First-principles data

WSi2C3(100) surface (I-4m2, #119), 9.3 Å film; rMS-RPBEl (remark: doubtful: it includes the strain energy of another functional's geometry); surface energy per unit area 1.6 J m-2
Ag2CdSiS3Te (Cm), (010) surface, 11.8 Å film; r2SCAN+SOC (remark: doubtful: it includes the strain energy of another functional's geometry); surface energy per unit area 0.4 J m-2
InB2P2As(11-20) surface (P3m1, #156), 3.5 Å film; SCAN+rVV10 (remark: doubtful: it includes the strain energy of another functional's geometry); surface energy per unit area 0.5 J m-2
YSc8 intermetallic (I4/mmm, #139), (110) surface, 13.8 Å film; MS1 (remark: doubtful: it includes the strain energy of another functional's geometry); surface energy per unit area 1.2 J m-2
cadmium gallium hafnium oxide CdGa2HfO6 (P-3m1, #164), (10-10) surface, 8.9 Å film; DFT-LDA (remark: doubtful: it includes the strain energy of another functional's geometry); surface energy per unit area 1.0 J m-2
HfTi4C2N3(001) surface (C2/m, #12), 19.3 Å film; r2SCAN+SOC (remark: doubtful: it includes the strain energy of another functional's geometry); surface energy per unit area 2.5 J m-2
calcium bismuth sulfide Ca2BiS (R-3m, #166), (11-20) surface, 8.0 Å film; PET-OMat-S (machine-learned potential); surface energy per unit area 0.6 J m-2
MgYAu4Zn2 intermetallic (R-3m, #166), (11-20) surface, 11.2 Å film; DFT (PBEsol); surface energy per unit area 1.1 J m-2
K2MnHgCl6 (P-1), (110) surface, 7.2 Å film; r2SCAN meta-GGA (remark: not the ground state); surface energy per unit area 0.1 J m-2
Mg3Au2Ag2 (R-3m), (10-11) surface, 11.7 Å film; MACE-MPA-0 (machine-learned potential) (remark: doubtful); surface energy per unit area 0.9 J m-2
half-Heusler TiIrAs(110) surface (F-43m, #216), 8.3 Å film; HSE06 hybrid DFT (remark: doubtful: it includes the strain energy of another functional's geometry); surface energy per unit area 2.0 J m-2
NiPtBi2 intermetallic (P-3m1, #164), (11-20) surface, 10.7 Å film; HSE06 hybrid DFT (remark: doubtful: it includes the strain energy of another functional's geometry); surface energy per unit area 0.7 J m-2
titanium indium bismuth nitride Ti4InBiN2 (P-6m2, #187), (11-20) surface, 4.8 Å film; r2SCAN meta-GGA; surface energy per unit area 1.4 J m-2
IrO3 (R-3c), (11-20) surface, 4.8 Å film; r2SCAN meta-GGA; surface energy per unit area 1.2 J m-2
Rb4SSe(11-20) surface (R-3m, #166), 5.5 Å film; HSE06 hybrid DFT; surface energy per unit area 0.2 J m-2
BaCoSi (P4/nmm), (100) surface, 3.9 Å film; r2SCAN+rVV10 (remark: doubtful: it includes the strain energy of another functional's geometry); surface energy per unit area 1.1 J m-2
α-cristobalite GeO2 (P41212), (100) surface, 12.5 Å film; HSE06 hybrid DFT; surface energy per unit area 0.6 J m-2
TiNbPdZn intermetallic (P4mm, #99), (110) surface, 4.0 Å film; r2SCAN+D3(BJ); surface energy per unit area 2.2 J m-2
zirconium platinum silicide ZrPt7Si2 (I4/mmm, #139), (100) surface, 4.0 Å film; r2SCAN meta-GGA; surface energy per unit area 2.1 J m-2
cesium hexachloroplumbate(IV) (Cs2PbCl6) (P-3m1, #164), (10-10) surface, 12.6 Å film; SevenNet-l3i5 (machine-learned potential); surface energy per unit area 0.1 J m-2
hafnium vanadium oxide HfV2O6 (C2/m, #12), (110) surface, 12.9 Å film; HSE06 hybrid DFT; surface energy per unit area 0.9 J m-2
CaCuSn intermetallic (P4/nmm, #129), (100) surface, 11.1 Å film; HSE06 hybrid DFT (remark: doubtful: it includes the strain energy of another functional's geometry); surface energy per unit area 0.8 J m-2
FeCo5Ni12 intermetallic (Cmmm, #65), (010) surface, 10.5 Å film; HSE12 (remark: doubtful: it includes the strain energy of another functional's geometry); surface energy per unit area 1.3 J m-2
YGeBi (Cmcm), (001) surface, 6.2 Å film; DFT (PBEsol); surface energy per unit area 0.9 J m-2
NbV5W4 intermetallic (P4/mmm, #123), (110) surface, 4.3 Å film; DFT (PBEsol); surface energy per unit area 3.1 J m-2
CaScNi2Al4 intermetallic (Amm2, #38), (010) surface, 4.0 Å film; HISS (remark: doubtful: it includes the strain energy of another functional's geometry); surface energy per unit area 1.6 J m-2
zirconium niobium carbide ZrNb2C2 (Immm, #71), (100) surface, 6.4 Å film; BEEF-vdW (remark: doubtful: it includes the strain energy of another functional's geometry); surface energy per unit area 3.1 J m-2
SrAu2Ga intermetallic (P6_3/mmc, #194), (10-10) surface, 11.7 Å film; r2SCAN meta-GGA; surface energy per unit area 1.0 J m-2
Li2BaSrBi2 intermetallic (P-3m1, #164), (11-20) surface, 4.9 Å film; HSE06 hybrid DFT; surface energy per unit area 0.5 J m-2
FePt3Ga intermetallic (C2/c, #15), (001) surface, 8.7 Å film; SevenNet-0 (machine-learned potential); surface energy per unit area 1.3 J m-2
GaAl5 intermetallic (P-3m1, #164), (10-10) surface, 7.4 Å film; r2SCAN meta-GGA; surface energy per unit area 0.9 J m-2
SiN2 (Pa-3), (001) surface, 11.1 Å film; HSE06 hybrid DFT; surface energy per unit area 2.5 J m-2